Calculated properties

* SiO2 on Si(110), Si dangling bond (backed by two O and one Si) with added Cl (charge 0; 1.8 Å into the amorphous SiO2 from the interface; nearest its centre are Cl at 1.0 Å, Si at 1.0 Å and O at 2.1 Å) in a stack: PBEsol on HSE06 geometries (remark: atoms' shifts narrowly missed their lab check; one small model of the interface) defect-induced Si 2p core-level binding energy shift (initial-state approximation, single atom at 3.9 Å from the defect centre, higher-valued of 2 groups there) 0.06 eV, defect-induced initial-state O 1s core-level shift for one atom 4.1 Å from the defect center -0.01 eV, defect-induced initial-state Si 2p core-level shift for one atom 4.2 Å from the defect center -0.02 eV, defect-induced initial-state O 1s core-level shift for one atom 4.3 Å from the defect center 0.01 eV, defect-induced initial-state O 1s core-level shift for one atom 4.4 Å from the defect center 0.08 eV